Simulation summary

DFT (r2SCAN) predicts that Na3K3H4F2 (Cm, monoclinic) has a mean distance from K to its 6 nearest neighbours of 2.658 Å and a mean distance from Na to its 6 nearest neighbours of 2.541 Å.